First-principles data

Task: estimate the PET-OMat-S (machine-learned potential) result for MnCu$_4$In [P6$_3$mc].
Answer: volume 14.1 Å³/atom

Q: What does HSEsol give for the (100) facet of Au$_2$Ag$_3$ [Fdd2] (9.7 Å film)?
A: The calculated band gap is 0.00 eV.

Q: What does DFT (PBEsol) give for Mg$_2$PdO$_4$ [Cmmm]?
A: The bulk modulus is 117 GPa.

Q: What does HSE06 hybrid DFT give for a neutral arsenic vacancy defect (site 2 of 2) in Al$_7$P$_5$As$_2$ [R3m] (56-atom cell)?
A: The calculated gap between filled and empty levels is 0.000 eV.

Q: What does WC give for Ca$_3$Mg$_2$NbO$_6$ [C2] (remark: doubtful: it includes the strain energy of another functional's geometry)?
A: The formation energy is -2.63 eV/atom.

Task: estimate the OFR2 result for Cl substituting for Se (site 2 of 4) in TaPt3Se8 [P-3m1] (1 in 24) (remark: doubtful: it includes the strain energy of another functional's geometry).
Answer: substitution energy 0.39 eV

Task: estimate the r2SCAN meta-GGA result for zinc-site nickel (site 4 of 5) in Sr$_2$CuZn$_7$ [C222] (1 in 21).
Answer: lattice constant a 6.194 Å, lattice constant b 6.210 Å, lattice constant c 10.16 Å, mean distance from the doped site to its 5 nearest neighbours 2.446 Å and change in volume per atom -1.029 %

Task: estimate the r2SCAN meta-GGA result for a neutral titanium vacancy defect (6-fold site) in Ti$_3$PtC$_2$ [P6$_3$/mmc] (48-atom cell).
Answer: density of states within about 0.4 eV of the Fermi level 0.522 states/eV per atom

Task: estimate the MS1 result for the (100) facet of VRh$_2$Pt [Ama2] (8.6 Å film).
Answer: density of states within about 0.2 eV of the Fermi level 0.992 states/eV per atom

Task: estimate the optB86b-vdW result for Ba$_3$Sc$_2$ZrO$_9$ [P$\bar{3}$m1].
Answer: density of states within about 0.4 eV of the Fermi level 0.826 states/eV per atom

Task: estimate the PBEsol+DMFT result for a neutral cobalt vacancy defect in Zr$_2$Co$_2$Au [P4/mbm] (30-atom cell).
Answer: largest lasting moment of a d shell in the paramagnet 0.209 μB and largest instantaneous moment of a d shell 1.426 μB

Task: estimate the vdW-DF-cx result for Y$_3$AgAl$_3$Ge$_2$ [P$\bar{6}$2m] (remark: doubtful: it includes the strain energy of another functional's geometry).
Answer: formation energy -0.69 eV/atom